{"formula": "hexagonal Ti4InC3", "sg": "P63/mmc", "xc": "r2SCAN", "volume [A^3/atom]": 12.6}
{"formula": "cubic Er4Ir7Ge6 (110)", "sg": "Im-3m", "xc": "r2SCAN", "surface energy per unit area [J/m^2]": 1.94}
{"formula": "orthorhombic AgSbS", "sg": "Pnma", "xc": "r2SCAN+rVV10", "ρ_calc [g/cm3]": 5.45, "energy relative to competing phases [meV atom⁻¹]": 72, "cohesive energy (E_coh) [eV per atom]": 3.12}
{"formula": "LiAgGeF6", "sg": "P-31c", "xc": "r2SCAN", "energy gain upon hole self-trapping [eV]": 1.22, "single-particle level of the hole polaron measured from the VBM [eV]": 2.65}
{"formula": "orthorhombic AgZn6AlTe2S6", "sg": "Fmm2", "xc": "r2SCAN", "formation energy from the elements [eV per atom]": -0.81}
{"formula": "tetragonal TlCuF3", "sg": "I4/mcm", "xc": "r2SCAN", "shear modulus μ [GPa]": 23, "E-modulus [GPa]": 60}
{"formula": "rhombohedral Sc5B4N2H2", "sg": "R-3m", "xc": "r2SCAN", "magnetic moment per atom [μB per atom]": 0.00}
{"formula": "cubic VMnCo2 (111)", "sg": "Fm-3m", "xc": "r2SCAN", "surface energy per unit area [J/m^2]": 2.96}
{"formula": "triclinic BiAl2AsO6 (001)", "sg": "P-1", "xc": "r2SCAN", "surface energy per unit area [J/m^2]": 0.06}
{"formula": "monoclinic Y5GaTe5", "sg": "C2/m", "xc": "r2SCAN+rVV10", "formation energy from the elements [eV per atom]": -1.50}
{"formula": "AgHg2CdInTeS4", "sg": "C2221", "xc": "r2SCAN+rVV10", "calculated band gap [eV]": 0.18}
{"formula": "tetragonal Ba2LuGaSnO3 (100)", "sg": "P4/nmm", "xc": "r2SCAN", "workfunction [eV]": 2.47}
{"formula": "Sb4B3N3", "sg": "P321", "xc": "r2SCAN", "formation energy from the elements [eV per atom]": -0.80}
{"formula": "PdAg", "sg": "R-3m", "xc": "r2SCAN", "formation energy from the elements [eV per atom]": -0.04}
{"formula": "monoclinic CsV4O8", "sg": "Cm", "xc": "r2SCAN", "volume [A^3/atom]": 15.9}
{"formula": "NaGe10MoTe8Se4", "sg": "P3m1", "case": "(10-11) surface", "xc": "r2SCAN+rVV10", "surface energy per unit area [J/m^2]": 0.42}
{"formula": "triclinic Ca(HSO4)2", "sg": "P-1", "xc": "r2SCAN+rVV10", "calculated band gap [eV]": 6.55}
{"formula": "orthorhombic silicon(IV) selenide", "sg": "Ibam", "xc": "r2SCAN+rVV10", "remark": "no self-trapped carrier was found", "energy gain upon hole self-trapping [eV]": 0.00}
{"formula": "B19 WIr (001)", "xc": "r2SCAN", "r2SCAN E_ads(H2O, molecular) [eV]": -0.43}
{"formula": "Ir3PdSn4", "sg": "P21/c", "case": "(100) surface, slab: large", "xc": "learned potential, on a structure that it relaxed and DFT didn't", "E_ads(H) from an ML potential on its own relaxed geometry without DFT relaxation [eV]": -0.51, "E_ads(S) from an ML potential on its own relaxed geometry without DFT relaxation [eV]": -0.69, "ΔE_H* − ΔE_S* (ML potential, geometry relaxed by the same potential and not by DFT) [eV]": 0.18}
{"formula": "monoclinic Ti3B8O6N8", "sg": "P21", "xc": "r2SCAN", "magnetic moment per atom [μB per atom]": 0.00}
{"formula": "orthorhombic BaPr2Lu2O7", "sg": "Cmc21", "xc": "r2SCAN+rVV10, without spin-orbit coupling, averaged at 300 K, over all directions", "⟨mh*⟩ [m_0]": 1.74}
{"formula": "cubic CeMn7Pt24", "sg": "Pm-3m", "xc": "r2SCAN", "magnetic moment per atom [μB per atom]": 1.02}
{"formula": "tetragonal Y2Cu8InSn (210)", "sg": "P-4m2", "xc": "r2SCAN", "surface energy per unit area [J/m^2]": 1.33}
{"formula": "trigonal Au2InTe6", "sg": "P-31m", "xc": "r2SCAN", "magnetic moment per atom [μB per atom]": 0.00}
{"formula": "monoclinic CsSc3Te5", "sg": "C2/m", "xc": "r2SCAN+rVV10", "formation energy from the elements [eV per atom]": -1.48}
{"formula": "trigonal KCa2La5Eu4", "sg": "P-3m1", "xc": "r2SCAN+rVV10", "bulk modulus K [GPa]": 17}
{"formula": "LiNbO2", "sg": "P-6m2", "xc": "r2SCAN", "magnetic moment per atom [μB per atom]": 0.00}
{"formula": "tetragonal LaNi2GeSb", "sg": "P4/nmm", "xc": "r2SCAN", "formation energy from the elements [eV per atom]": -0.76}
{"formula": "rhombohedral Cu3Be8Al (0001)", "sg": "R3m", "xc": "r2SCAN", "surface energy per unit area [J/m^2]": 1.98}
{"formula": "triclinic Ni13FeO14", "sg": "P-1", "xc": "r2SCAN+U", "formation energy from the elements [eV per atom]": -1.24}
{"formula": "monoclinic KTi6O4N4", "sg": "P21/m", "xc": "r2SCAN", "ρ_calc [g/cm3]": 4.26, "cohesive energy (E_coh) [eV per atom]": 6.41, "N(EF) [per eV per atom]": 0.401}